r2SCAN+rVV10 gives SnPb5Br12 (space group C2/m) (remark: has imaginary modes) a most imaginary phonon frequency of -31 cm-1, a maximum phonon frequency of 153 cm-1 and an ωLO,max at Γ of 153 cm-1. r²SCAN predicts that MoSr2O5 (space group C2/m) (remark: has imaginary modes) has a most imaginary phonon frequency of -26 cm-1, a maximum phonon frequency of 933 cm-1 and an ωLO,max at Γ of 933 cm-1. r²SCAN predicts that Ta4Sr5O15 (space group P-3m1) (remark: has imaginary modes) has a most imaginary phonon frequency of -135 cm-1 and a maximum phonon frequency of 901 cm-1. r²SCAN predicts that Au2CuF6 (space group C2/c) (remark: has imaginary modes) has a most imaginary phonon frequency of -40 cm-1, a maximum phonon frequency of 621 cm-1 and an ωLO,max at Γ of 621 cm-1. r2SCAN+rVV10 gives YAsOSe2 (space group P4/nmm) (remark: has imaginary modes) a most imaginary phonon frequency of -196 cm-1. r²SCAN gives SnScF7 (space group P21) (remark: has imaginary modes) a most imaginary phonon frequency of -32 cm-1, a maximum phonon frequency of 668 cm-1 and an ωLO,max at Γ of 665 cm-1. r2SCAN+rVV10 gives Ca6SbAs3 (space group Cmc21) (remark: has imaginary modes) a most imaginary phonon frequency of -58 cm-1, a maximum phonon frequency of 261 cm-1 and an ωLO,max at Γ of 260 cm-1. r²SCAN predicts that rock-salt PrN (space group Fm-3m) (remark: has imaginary modes) has a most imaginary phonon frequency of -142 cm-1. r2SCAN+rVV10 predicts that AlBaSbSe4 (space group P21/m) (remark: has imaginary modes) has a most imaginary phonon frequency of -26 cm-1, a maximum phonon frequency of 423 cm-1 and an ωLO,max at Γ of 423 cm-1. r²SCAN predicts that Mg2SbO6As (space group Cmcm) (remark: has imaginary modes) has a most imaginary phonon frequency of -29 cm-1, a maximum phonon frequency of 996 cm-1 and an ωLO,max at Γ of 990 cm-1. r2SCAN+rVV10 predicts that Ba6Hf5S16 (space group I4/mmm) (remark: has imaginary modes) has a most imaginary phonon frequency of -92 cm-1 and a maximum phonon frequency of 474 cm-1. r2SCAN+rVV10 gives RbLi2N3H6 (space group Cmcm) (remark: has imaginary modes) a most imaginary phonon frequency of -245 cm-1 and a maximum phonon frequency of 3508 cm-1. r²SCAN predicts that Ga5PtLa3O14 (space group P321) (remark: has imaginary modes) has a most imaginary phonon frequency of -16 cm-1 and a maximum phonon frequency of 765 cm-1. r²SCAN predicts that AgVO5Se (space group Pbcm) (remark: has imaginary modes) has a most imaginary phonon frequency of -194 cm-1, a maximum phonon frequency of 1056 cm-1 and an ωLO,max at Γ of 1017 cm-1. r2SCAN+U+rVV10 predicts that FeCO5 (space group P1) (remark: has imaginary modes) has a most imaginary phonon frequency of -38 cm-1, a maximum phonon frequency of 1572 cm-1 and an ωLO,max at Γ of 1551 cm-1. r²SCAN gives Zn2Nb4C (space group Fd-3m) (remark: has imaginary modes) a most imaginary phonon frequency of -18 cm-1 and a maximum phonon frequency of 595 cm-1. r²SCAN predicts that Sr2CuO5C (space group I4/m) (remark: has imaginary modes) has a most imaginary phonon frequency of -41 cm-1, a maximum phonon frequency of 1576 cm-1 and an ωLO,max at Γ of 1571 cm-1. r2SCAN+U gives CrYO3 (space group R-3c) (remark: has imaginary modes) a most imaginary phonon frequency of -81 cm-1 and a maximum phonon frequency of 755 cm-1. r2SCAN+rVV10 gives Sr2SnSe3 (space group Immm) (remark: has imaginary modes) a most imaginary phonon frequency of -77 cm-1, a maximum phonon frequency of 199 cm-1 and an ωLO,max at Γ of 199 cm-1. r2SCAN+rVV10 gives Ba2OS (space group Cmc21) (remark: has imaginary modes) a most imaginary phonon frequency of -9 cm-1, a maximum phonon frequency of 421 cm-1 and an ωLO,max at Γ of 421 cm-1. r²SCAN predicts that Nd3SbO7 (space group Cmcm) (remark: has imaginary modes) has a most imaginary phonon frequency of -40 cm-1 and a maximum phonon frequency of 758 cm-1. r²SCAN gives SiO2 (space group C2/m) (remark: has imaginary modes) a most imaginary phonon frequency of -66 cm-1, a maximum phonon frequency of 1280 cm-1 and an ωLO,max at Γ of 1280 cm-1. r2SCAN+rVV10 predicts that MnBi4Se7 (space group Cm) (remark: has imaginary modes) has a most imaginary phonon frequency of -10 cm-1, a maximum phonon frequency of 223 cm-1 and an ωLO,max at Γ of 223 cm-1. r²SCAN predicts that Cr2GeVSe6 (space group R3) (remark: has imaginary modes) has a most imaginary phonon frequency of -59 cm-1 and a maximum phonon frequency of 257 cm-1. r²SCAN gives cubic perovskite AlNdO3 (remark: has imaginary modes) a most imaginary phonon frequency of -191 cm-1, a maximum phonon frequency of 825 cm-1 and an ωLO,max at Γ of 786 cm-1. r2SCAN+rVV10 gives As2S3 (space group Pnma) (remark: has imaginary modes) a most imaginary phonon frequency of -63 cm-1, a maximum phonon frequency of 402 cm-1 and an ωLO,max at Γ of 402 cm-1. r²SCAN gives Ta4C3N (space group Pm-3m) (remark: has imaginary modes) a most imaginary phonon frequency of -57 cm-1 and a maximum phonon frequency of 671 cm-1. r²SCAN gives BaCuMnS3 (space group Cmcm) (remark: has imaginary modes) a most imaginary phonon frequency of -50 cm-1 and a maximum phonon frequency of 320 cm-1. r²SCAN gives Sn2(PO4)Cl (space group Ama2) (remark: has imaginary modes) a most imaginary phonon frequency of -62 cm-1, a maximum phonon frequency of 1117 cm-1 and an ωLO,max at Γ of 1117 cm-1. r²SCAN predicts that In7Te (space group Fm-3m) (remark: has imaginary modes) has a most imaginary phonon frequency of -24 cm-1 and a maximum phonon frequency of 105 cm-1. r2SCAN+rVV10 gives C13H9MnNO5 (space group Imma) (remark: has imaginary modes) a most imaginary phonon frequency of -48 cm-1 and a maximum phonon frequency of 3267 cm-1. r²SCAN gives orthorhombic MoRb2O4 (space group Pnma) (remark: has imaginary modes) a most imaginary phonon frequency of -37 cm-1, a maximum phonon frequency of 919 cm-1 and an ωLO,max at Γ of 919 cm-1.